DFT results

r2SCAN meta-GGA gives Ca3Al8 (space group Immm) a formation energy of -0.3 eV/atom.

r2SCAN+rVV10 gives Na3PaPu3Se8 (space group R-3m) a formation energy of -1.7 eV/atom.

r2SCAN meta-GGA predicts that ZrCu3Zn (space group P21/m) has a formation energy of -0.2 eV/atom.

r2SCAN meta-GGA gives YScMg14 (space group P4/mmm) a formation energy of 0.0 eV/atom.

r2SCAN meta-GGA gives Au2AlBi (space group R-3m) a formation energy of -0.1 eV/atom.

r2SCAN meta-GGA predicts that Y3Pt4In7 (space group C2/m) has a formation energy of -0.8 eV/atom.

r2SCAN meta-GGA gives Pb4GdSb3O13 (space group R3m) a formation energy of -1.8 eV/atom.

r2SCAN+rVV10 predicts that C14H11ClN2OS (space group P-1) has a formation energy of -0.1 eV/atom.

r2SCAN meta-GGA predicts that MgZrIrPt (space group F-43m) has a formation energy of -0.9 eV/atom.

r2SCAN meta-GGA gives ZrTi2Pd4As4 (space group Pm) a formation energy of -0.8 eV/atom.

r2SCAN+rVV10 predicts that InTe (space group P63/mmc) has a formation energy of -0.4 eV/atom. Measurements on InTe (I4/mcm) find a formation enthalpy of -17.2 kcal/mol (298 K).

r2SCAN+U+rVV10 predicts that CrP5O15 (space group P21/m) has a formation energy of -2.1 eV/atom.

r2SCAN+rVV10 gives C14H28N4O18S2V2 (space group P-1) a formation energy of -0.8 eV/atom.

r2SCAN+U gives Rb3AgNi2F9 (space group C2/m) a formation energy of -2.5 eV/atom.

r2SCAN meta-GGA predicts that Ta2CoB2 (space group P4/mbm) has a formation energy of -0.7 eV/atom.

r2SCAN+U predicts that LaCu3Pd4O12 (space group Im-3) has a formation energy of -1.1 eV/atom.

r2SCAN meta-GGA predicts that Ba2Ca2Mg (space group I4/mmm) has a formation energy of 0.0 eV/atom.

r2SCAN+rVV10 gives AuInSb (space group P3m1) a formation energy of -0.1 eV/atom.

r2SCAN meta-GGA gives U2Cr30P19 (space group P-6) a formation energy of -0.5 eV/atom.

r2SCAN+U predicts that EuNpO4 (space group R-3m) has a formation energy of -3.4 eV/atom.

r2SCAN meta-GGA predicts that Rh3PtB (space group C2/m) has a formation energy of -0.1 eV/atom.

r2SCAN+rVV10 gives K3PmY2Se6 (space group C2/m) a formation energy of -2.1 eV/atom.

r2SCAN+rVV10 gives KRhNpSe3 (space group P21/m) a formation energy of -1.2 eV/atom.

r2SCAN+rVV10 gives LiBaCeTe3 (space group Cmcm) a formation energy of -1.7 eV/atom.